First-principles data

HSE06+D3 gives C15H10O2 (P-1) (under 4.5 GPa) a calculated band gap of 2.1 eV.
HSE06+D3 gives Al2Se11Si4 (P-1) a calculated band gap of 2.5 eV.
GGA-PBEsol predicts that Cd2MgS4Zn (P-42m) (in the MgCd2ZnSe4 lattice) has a calculated band gap of 1.3 eV.
r²SCAN gives Lu2AsTe (P3m1) a calculated band gap of 0.0 eV.
DFT-LDA predicts that CGe6Si5 (P3m1) has a calculated band gap of 0.0 eV.
MS0 predicts that AlIn4N5 (Cm) (biaxially strained by -1.5% in the (001) plane) has a calculated band gap of 0.3 eV.
When CoGe2 (phase not stated) is measured, the band gap is 0 eV (metallic, no gap). HISS predicts that CoGe2 (C2/m) has a calculated band gap of 0.0 eV.
HISS gives Ca2GaPd6 (C2/m) ([100] axis strained uniaxially by +2%) a calculated band gap of 0.0 eV.
vdW-DF-cx gives C6H8N2O2 (P21/c) (at 4.5 GPa) a calculated band gap of 2.0 eV.
In the lab, unstrained SZn (2H, P63mc) shows a band gap of 3.91 eV (2 K, gap at Gamma). HSE predicts that wurtzite SZn (P6_3mc) (strained +1.2% in shear between [1-100] and [11-20]) has a calculated band gap of 3.3 eV.
mTASK gives CGe5Si4SnZr (R3) a calculated band gap of 0.0 eV.
SCAN gives MoRu4Ge3 (I4/mmm) a calculated band gap of 0.0 eV.